Computed values

tetragonal intermetallic TaW2Au(001) surface [P4/nmm, #129] by the study of adsorption in HSE06+D4 (starting from r2SCAN's structures) -> adsorption energy of H by HSE06+D4 -0.29 eV
ScGa2RhO6 [P21/m], (100) surface by the study of adsorption in HSE06+D4 (starting from r2SCAN's structures) (remark: at this coverage) -> adsorption energy of H by HSE06+D4 1.88 eV
orthorhombic nickel monophosphide (NiP) [Pbca, #61], (010) surface plane by the study of adsorption in HSE06+D4 (starting from r2SCAN's structures) -> adsorption energy of H by HSE06+D4 -0.54 eV, adsorption energy of CO by HSE06+D4 -1.01 eV, adsorption energy of H less that of CO by HSE06+D4 0.47 eV
tetragonal intermetallic Zr3Os2Hg2(001) surface [I4/mmm, #139] by the study of adsorption in HSE06+D4 (starting from r2SCAN's structures) -> adsorption energy of H by HSE06+D4 0.50 eV
cubic La6ZnSnN2 (lanthanum zinc tin nitride) [Fm-3m, #225], (100) surface plane by the study of adsorption in HSE06+D4 (starting from r2SCAN's structures) -> adsorption energy of H by HSE06+D4 -1.12 eV, adsorption energy of N by HSE06+D4 -2.62 eV, adsorption energy of H less that of N by HSE06+D4 1.50 eV
orthorhombic intermetallic PdIn3(101) surface [Pnma, #62] by the study of adsorption in HSE06+D4 (starting from r2SCAN's structures) -> adsorption energy of H by HSE06+D4 0.17 eV, adsorption energy of CO by HSE06+D4 -0.79 eV, adsorption energy of H less that of CO by HSE06+D4 0.96 eV
tetragonal intermetallic Ni3CuZn4(101) surface [I4/mmm, #139] by the study of adsorption in HSE06+D4 (starting from r2SCAN's structures) -> adsorption energy of H by HSE06+D4 -0.73 eV
r-Al2Ti(116) surface by the study of adsorption in HSE06+D4 (starting from r2SCAN's structures) -> adsorption energy of H by HSE06+D4 -0.95 eV, adsorption energy of N by HSE06+D4 -2.24 eV, adsorption energy of H less that of N by HSE06+D4 1.29 eV